We ran dielectric-dependent r2SCAN hybrid on r2SCAN geometries on Ca interstitial at the 90° Shockley partial dislocation in Si (elemental silicon) (space group Fd-3m, No. 227) (Burgers vector 1/6⟨112⟩, line along ⟨110⟩, glide plane (111), core structure: glide set, with the single-period reconstruction, one defect per 15.4 Å of line) (remark: the same calculation in r2SCAN missed its lab check; the clean core has a lower form, which was corrected for) and found that its binding energy to the dislocation (positive if they attract, charge +2) is 2.11 eV. We ran DFT (r2SCAN) on N_Si at the Si core of the 90° Shockley partial dislocation in SiC (carborundum) (space group F-43m, No. 216) (Burgers vector 1/6⟨112⟩, line along ⟨110⟩, glide plane (111), core structure: glide set, with the double-period reconstruction, one defect per 12.3 Å of line) (remark: this method missed its lab check in Si; the core shifts or is rebuilt, so it depends on the defects' spacing) and found that its binding energy to the dislocation (positive if they attract, charge +1) is 2.94 eV and its binding energy to the dislocation (positive if they attract, charge 0) is 3.48 eV. When Sn_In at the In core of the 30° Shockley partial dislocation in InP (indium monophosphide) (space group F-43m, No. 216) (Burgers vector 1/6⟨112⟩, line along ⟨110⟩, glide plane (111), core structure: glide set, with its core atoms paired along the line, one defect per 16.7 Å of line) is calculated with DFT (r2SCAN) (remark: this method missed its lab check in Si; includes the potential of a charged line, which depends on the cell), the binding energy to the dislocation (positive if they attract, charge +1) is 0.74 eV.